When substitutional Cl on the P site in Ni3P [P1, #1] (1 out of 8) is calculated with DFT-HSE06, the electronic density of states near the Fermi level (within about 0.4 eV) is 0.360 states/eV per atom.
We ran r2SCAN+SOC on a neutral Te vacancy (6-fold site) in Te3As4 [R-3m, #166] (supercell of 49 atoms) and found that its electronic density of states near the Fermi level (within about 0.4 eV) is 0.343 states/eV per atom.
When a neutral Sb vacancy in InGaAl2Sb4 [P-42m, #111] (supercell of 32 atoms) is calculated with DFT-HSE06, the electronic density of states near the Fermi level (within about 0.4 eV) is 0.335 states/eV per atom.
We ran HSE06+D3(BJ) on Zr3S3Se2Te [P3m1, #156] and found that its electronic density of states near the Fermi level (within about 0.4 eV) is 0.181 states/eV per atom, its polycrystalline shear modulus in the Voigt-Reuss-Hill approximation is 29.90 GPa, its modulus of elasticity (Hill average) is 72.73 GPa, its elastic constant C11 is 121.9 GPa, its elastic constant C12 is 23.38 GPa and its elastic constant C13 is 14.53 GPa.
We ran DFT (LDA) on substitutional Co on the Cu site in FeCu2Al4 [I4/mmm, #139] (25% Co substitution) and found that its electronic density of states near the Fermi level (within about 0.4 eV) is 0.594 states/eV per atom, its total spin moment per cell is 0.000 Bohr magnetons, its maximum local spin moment is 0.000 Bohr magnetons and its spin polarization around the Fermi energy is -3.97 %.
When AgAl [Fmm2, #42] is calculated with HISS, the electronic density of states near the Fermi level (within about 0.4 eV) is 0.291 states/eV per atom.
When the neutral B interstitial in Fe2Pt [Pnma, #62] (supercell of 24 atoms) is calculated with r2SCAN+rVV10, the electronic density of states near the Fermi level (within about 0.4 eV) is 0.650 states/eV per atom, the spin polarization around the Fermi energy is -57.45 %, the total spin moment per cell is 49.02 Bohr magnetons and the maximum local spin moment is 3.143 Bohr magnetons.
We ran HISS on substitutional W on the Mo site in Mo3Al2C [P4_132, #213] (1 out of 12) (remark: doubtful: the cells may differ in a second way, such as a distortion that only some of them made, so their differences needn't come from the stated change) and found that its electronic density of states near the Fermi level (within about 0.4 eV) is 0.408 states/eV per atom.
We ran DFT-PBEsol on substitutional Pb on the Al site (next to 6 Al, 3 Hf and 3 Nb) in Hf3NbAl2C2 [P3m1, #156] (1 out of 8) and found that its electronic density of states near the Fermi level (within about 0.4 eV) is 0.322 states/eV per atom.
When Si substituting for Al in Nb4AlC2P [P-6m2] (1 in 4) is calculated with DFT-PBEsol, the electronic density of states near the Fermi level (within about 0.4 eV) is 0.377 states/eV per atom.
When Sr2Au4InSn3 [P-4m2, #115] is calculated with r2SCAN+SOC, the electronic density of states near the Fermi level (within about 0.4 eV) is 0.378 states/eV per atom.
When HfZrNi2Ge4 [P4mm, #99] is calculated with DFT-HSE06, the electronic density of states near the Fermi level (within about 0.4 eV) is 0.424 states/eV per atom.
When substitutional Cd on the Al site in CaMgAl4 [F-43m, #216] (3.12% Cd substitution) is calculated with HISS+SOC, the electronic density of states near the Fermi level (within about 0.4 eV) is 0.405 states/eV per atom.
We ran DFT-PBEsol on Ti2TaNbCo12 [P4/mmm, #123] and found that its electronic density of states near the Fermi level (within about 0.4 eV) is 1.245 states/eV per atom.
We ran DFT (LDA) on a neutral Zn vacancy (13-fold site) in Au2CuZn4 [R-3m, #166] (supercell of 28 atoms) and found that its electronic density of states near the Fermi level (within about 0.4 eV) is 0.266 states/eV per atom.
When Y substituting for Ca (site 1 of 2) in Ca2InGaN2 [P4mm] (1 in 8) is calculated with DFT-PBEsol (remark: doubtful), the electronic density of states near the Fermi level (within about 0.4 eV) is 0.109 states/eV per atom.
When CaAu4Al8Si [P4mm, #99] is calculated with DFT-PBEsol, the electronic density of states near the Fermi level (within about 0.4 eV) is 0.280 states/eV per atom.
We ran DFT-PBEsol on BaZn2Sb2 [I4/mmm] and found that its electronic density of states near the Fermi level (within about 0.4 eV) is 0.174 states/eV per atom.
When RuCu8 [C2/m, #12] is calculated with DFT-HSE06 (remark: doubtful: a missing or small moment may come from starting with too little spin, or none), the electronic density of states near the Fermi level (within about 0.4 eV) is 0.428 states/eV per atom.
When a neutral Sr vacancy in Sr2Pd3AuGa4 [P-4m2, #115] (supercell of 30 atoms) is calculated with DFT-PBEsol, the electronic density of states near the Fermi level (within about 0.4 eV) is 0.484 states/eV per atom.
We ran DFT-r2SCAN on a neutral Fe vacancy in quadruple perovskite Fe4Cu3CdO12 (supercell of 40 atoms) and found that its electronic density of states near the Fermi level (within about 0.4 eV) is 0.238 states/eV per atom, its spin polarization around the Fermi energy is -39.85 %, its total spin moment per cell is 22.19 Bohr magnetons and its maximum local spin moment is 3.836 Bohr magnetons.
When FeCo4Sb4 [I4/m, #87] is calculated with DFT-PBEsol, the electronic density of states near the Fermi level (within about 0.4 eV) is 0.799 states/eV per atom, the spin polarization around the Fermi energy is -22.95 % and the maximum local spin moment is 2.416 Bohr magnetons.
We ran DFT-r2SCAN on Sn3Si2 [Cm] and found that its electronic density of states near the Fermi level (within about 0.4 eV) is 0.068 states/eV per atom.
We ran DFT-r2SCAN on substitutional Ca on the Mg site (next to 12 Mg) in Mg7Au [Fm-3m, #225] (1 out of 56) (remark: doubtful) and found that its electronic density of states near the Fermi level (within about 0.4 eV) is 0.447 states/eV per atom.